At the harmonic transition-state theory on rev-vdW-DF2 level, the reaction Ru(acac)3* → Ru(acac)2* + acac* on Ru(0001) precovered with 5.7 NH per nm² (1.59 nm² cell, acac: acetylacetonate) (remark: this method missed its lab check on clean surfaces' barriers; the barrier may be far too high, as the path may not begin at the reactant's lowest pose; any barrier to entering the layer is left out; DFT didn't follow the whole path; may be too fast, as any rise to the separated fragments isn't counted) shows a decadic logarithm of the reactive sticking coefficient at 300 °C in the absence of blocking by the layer of 0.0.